Computed values

optB86b-vdW gives NbW<sub>2</sub>Ge<sub>2</sub>Si<sub>4</sub> (I4mm) a density of states within about 0.2 eV of the Fermi energy of 0.234 states/eV per atom.
PBEsol gives V<sub>Ag</sub> (q = 0) (next to 5 Ag, 2 Sc and 3 Y) in YScAg<sub>4</sub> (Cmmm) (pure-element reservoirs, 36-atom supercell) an energy of formation of 1.3 eV.
PBEsol gives a neutral Mn-on-V antisite (next to 1 Cr, 4 Mn and 9 V) in V4CrMn (P4/mmm) (24-atom cell) a density of states within about 0.4 eV of the Fermi energy of 0.822 states/eV per atom.
HISS+SOC gives the (001) surface of BaMgO2 (Pnma) (12.0 Å film) a calculated band gap of 4.9 eV.
r2SCAN predicts that a (11-20)-oriented surface of La<sub>6</sub>Co<sub>2</sub>Pd (P-31m) (film thickness 13.9 Å) has an E<sub>surf</sub> of 0.8 J m⁻².
TM predicts that Ti<sub>Sr</sub> (q = 0) in Sr<sub>2</sub>ZrTiO<sub>6</sub> (C2/m) (pure-element reservoirs, 30-atom supercell) (remark: doubtful: it includes the strain energy of another functional's geometry) has an energy of formation of 3.6 eV.
r2SCAN predicts that Ca<sub>3</sub>PtZn<sub>8</sub> (R-3m) has an a-axis lattice constant of 5.380 Å and a lattice parameter c of 25.85 Å.
HSE06 gives LaB<sub>2</sub>C (R-3m) a density of states within about 0.4 eV of the Fermi energy of 0.227 states/eV per atom.
LDA gives Al replacing Bi in Y2BiO2 (#139) (1/5 substitution) a density of states within about 0.4 eV of the Fermi energy of 0.245 states/eV per atom.
LDA gives Sn substituting for Mn (next to 6 Te and 1 Ti) in Mn2TiCrTe6 (R3) (1 in 8) a density of states within about 0.4 eV of the Fermi energy of 0.620 states/eV per atom, a near-E<sub>F</sub> spin polarization of 2.39 %, a net spin magnetisation per cell of 6.485 μB and a largest atomic spin magnetic moment of 3.842 μB.
r2SCAN+rVV10 predicts that a (110)-oriented surface of IrCo<sub>2</sub>Al (P4/mmm) (film thickness 3.7 Å) has a density of states within about 0.2 eV of the Fermi energy of 0.496 states/eV per atom, a near-E<sub>F</sub> spin polarization of 2.56 % and a largest atomic spin magnetic moment of 1.783 μB.
optB88-vdW gives CoV<sub>2</sub>S<sub>4</sub> (C2/m) (remark: doubtful: it includes the strain energy of another functional's geometry) a formation enthalpy of -1.0 eV atom⁻¹.